Compound & System & Functional & Remark & Result \\
\hline
bcc tantalum (110) on a titanium dioxide (100) [P4_2/mnm] substrate & - & r2SCAN+rVV10 & - & d_min (film–substrate) 1.95 angstrom; dipole-induced potential shift at the interface -0.53 eV \\
rhenium/AlGaSb2 (001) Schottky junction & - & r2SCAN with HSE06 band edges & this method failed a lab check: a barrier's change between two contacts on one III–V crystal; this method failed a lab check: a barrier's change between two nitrides or other such compounds on Si or Ge & electron injection barrier 0.50 eV; hole injection barrier 0.35 eV \\
ZrIr3 on CdSe(0001) & - & r2SCAN meta-GGA & - & interfacial energy 0.86 J/m2 \\
amorphous Zr0.6Ga0.4O1.1N0.47 on 4H-SiC & - & r2SCAN with hybrid band edges & a learned potential made the glass & hole injection barrier 1.102 eV \\
lanthanum aluminate/BiAlO3 heterostructure, coherently strained to (001)-oriented LaAlO3 & - & a dielectric-dependent hybrid+SOC & - & ΔE_v (LaAlO3 relative to BiAlO3) -0.998 eV; theoretical energy gap of LaAlO3 5.680 eV; theoretical energy gap of BiAlO3 2.917 eV \\
hexagonal molybdenum ditelluride (0001)/rhombohedral sodium bismuthate (0001) heterointerface & - & r2SCAN+rVV10 with HSE06 band edges & - & ΔE_v (MoTe2 relative to NaBiO3) 2.11 eV; ΔE_c (MoTe2 relative to NaBiO3) 0.68 eV \\
vertical Mo0.5W0.5Se2/cadmium iodide heterostructure of monolayers & - & r2SCAN+rVV10 with HSE06 band edges & - & ΔE_c (Mo0.5W0.5Se2 relative to CdI2) -0.124 eV \\
Nb5Si3 on Si(001), with segregated H & - & r2SCAN meta-GGA & - & interfacial energy 1.46 J/m2 \\
Cu as an interstitial at the interface of Si0.75Ge0.25 on Si(001) & 1.69×10¹⁴ per cm² & HSE06 hybrid DFT & the alloy is an ordered stand-in & energy of an interstitial in Si away from the interface, relative to the main interface site 0.02 eV; interfacial interstitial energy relative to the main interface site 0.00 eV; E_rel of an interstitial in the Si0.75Ge0.25 interior vs. the main interface site 0.07 eV \\
orthorhombic CaTi2O4 (001) on a trigonal barium antimonate (11-20) substrate & - & r2SCAN+rVV10 & this method failed a lab check: work of separation & W_sep 2.90 J/m2 \\
cubic calcium (111) on a cubic lutetium oxide (110) substrate & - & r2SCAN+rVV10 & this method failed a lab check: work of separation & W_sep 1.20 J/m2 \\
Sn-terminated orthorhombic perovskite-structured strontium stannate (010)–lanthanum (001) interface & - & r2SCAN+rVV10 & the interface didn't stay intact & equilibrium interfacial distance d_0 -1.09 angstrom \\